CSi3 in R3m, under biaxial strain of -2.4% in the (0001) plane by r2SCAN => electronic density of states near the Fermi level (within about 0.2 eV) 0.199 states/eV per atom, mean Fermi speed 7.994 10⁵ m/s
RhCu3 in Cmmm, +1.5% biaxial (001) strain at constant perpendicular cell length by r2SCAN => electronic density of states near the Fermi level (within about 0.2 eV) 0.712 states/eV per atom, mean Fermi speed 3.956 10⁵ m/s
Pt3Se4Te2 in P3m1 by LDA => electronic density of states near the Fermi level (within about 0.2 eV) 0.337 states/eV per atom
AgBSi in P6_3/mmc by r2SCAN => electronic density of states near the Fermi level (within about 0.2 eV) 0.140 states/eV per atom
yttrium nickel borocarbide in I4/mmm, under biaxial strain of +1% in the (001) plane by PBEsol => electronic density of states near the Fermi level (within about 0.2 eV) 0.473 states/eV per atom
NbMoTe4 in P-6m2, -4.5% [11-20] uniaxial strain, lateral dimensions fixed by rVV10 => electronic density of states near the Fermi level (within about 0.2 eV) 0.574 states/eV per atom, stress along the uniaxial loading direction (positive for tension) -5.028 GPa
Al4Se3Te3 in P2/m, +1.5% biaxial strain in the (001) plane by r²SCAN+rVV10 => electronic density of states near the Fermi level (within about 0.2 eV) 0.112 states/eV per atom
dihafnium nitride in P4_2/mnm by PBE => electronic density of states near the Fermi level (within about 0.2 eV) 0.409 states/eV per atom
Sr2CrTiO6 in Fm-3m by r2SCAN => electronic density of states near the Fermi level (within about 0.2 eV) 0.365 states/eV per atom, near-EF spin polarization 100 %, maximum local spin moment 2.047 μ_B
Ni6SbS2 in I4mm by r2SCAN => electronic density of states near the Fermi level (within about 0.2 eV) 0.721 states/eV per atom
rhombohedral Ni3Se2 in R32, -1.5% biaxial strain in the (0001) plane, other dimensions held by PBEsol => electronic density of states near the Fermi level (within about 0.2 eV) 0.388 states/eV per atom, elastic strain energy 7.285 meV per atom, ⟨σ∥⟩ (tension positive) -5.378 GPa
TiTaNbC3 in I4mm, under biaxial strain of +0.8% in the (001) plane by r2SCAN => electronic density of states near the Fermi level (within about 0.2 eV) 0.321 states/eV per atom, elastic strain energy 3.069 meV per atom, ⟨σ∥⟩ (tension positive) 5.550 GPa
TaNb2C3 in Immm, under biaxial strain of +2% in the (001) plane by PBE => electronic density of states near the Fermi level (within about 0.2 eV) 0.343 states/eV per atom
InB3N2P2 in P3m1 by LDA => electronic density of states near the Fermi level (within about 0.2 eV) 0.220 states/eV per atom
TiTa in R-3m by r2SCAN => electronic density of states near the Fermi level (within about 0.2 eV) 1.387 states/eV per atom, mean Fermi speed 4.235 10⁵ m/s
HfMo3N4 in C2/m, under uniaxial strain of +3.6% in the [100] direction by PBE => electronic density of states near the Fermi level (within about 0.2 eV) 0.424 states/eV per atom, elastic strain energy 23.13 meV per atom, stress along the uniaxial loading direction (positive for tension) 19.04 GPa